First-principles data

r²SCAN run on SnNbS2 [P63/mmc] finished: rigidity modulus = 33 GPa, Young modulus = 87 GPa
HSE run on Zn4PS2Br [I-4] finished: atomic volume = 21.7 Å³/atom
r²SCAN run on Y2Co3Al9 [Cmcm], (001) face, NSP calculation finished: surface formation energy = 1.75 J/m^2
r2SCAN+rVV10 run on RaGe3 [R-3m] finished: bulk elastic modulus = 51 GPa